DFT results

Compound & Symmetry & System & Theory & Remark & γ_surf [J/m2] \\
\hline
Y3ScAg2 & P4/mmm & (101) surface, 6.8 Å film & r2SCAN meta-GGA & - & 1.14 \\
BaLaBi & I4/mmm, No. 139 & (100) surface plane, 9.9 Å film & r2SCAN meta-GGA & - & 0.60 \\
CdInPSe & R3m, No. 160 & (11-20) surface plane, 10.5 Å film & r2SCAN meta-GGA & - & 0.53 \\
LaZn2GaGe & Imm2, No. 44 & (010) surface plane, 8.6 Å film & BLYP & doubtful: it includes the strain energy of another functional's geometry & 0.57 \\
BaPdGeSi2 & I4mm, No. 107 & (100) surface plane, 8.8 Å film & optPBE-vdW & doubtful: it includes the strain energy of another functional's geometry & 0.81 \\
CuAl2Se3I & Cm & (010) surface, 5.8 Å film & GGA-PBEsol & - & 0.55 \\
Nb2Pd & I4/mcm & (101) surface, 7.9 Å film & r2SCAN meta-GGA & - & 2.21 \\
delafossite ScAgO2 & - & (11-20) surface plane, 4.8 Å film & r²SCAN+D3(BJ) & - & 1.48 \\
NbRuP & Pnma & (010) surface, 3.7 Å film & WC & doubtful: it includes the strain energy of another functional's geometry & 2.68 \\
ZrTaC2 & P4/nmm & (101) surface, 9.1 Å film & HSE06 hybrid DFT & doubtful: it includes the strain energy of another functional's geometry & 3.79 \\
Sc6PtSe5 & C2/m, No. 12 & (010) surface plane, 11.5 Å film & r2SCAN meta-GGA & - & 0.86 \\
Pt8Al & I4/mmm, No. 139 & (100) surface plane, 8.3 Å film & PET-OMat-S (machine-learned potential) & - & 1.95 \\
Sr3RhIn3Sn2 & P-62m, No. 189 & (10-10) surface plane, 20.0 Å film & GGA-PBEsol & - & 0.72 \\
Mg2HgZn2Se5 & I-4m2 & (100) surface, 8.3 Å film & PBEsol+D3 & doubtful: it includes the strain energy of another functional's geometry & 0.62 \\
Nb2VAu & P4/mmm & (110) surface, 6.8 Å film & CHGNet 0.3.0 (machine-learned potential) & - & 1.39 \\
Ta5Au & Cmmm & (100) surface, 6.9 Å film & PET-MAD-S 1.6 (machine-learned potential) & - & 2.84 \\